Calculations on Ti2ZrMoSe7Te (space group Pm) with r2SCAN yield a mean density of states in a window of roughly ±0.4 eV centred on EF of 0.460 states/eV per atom.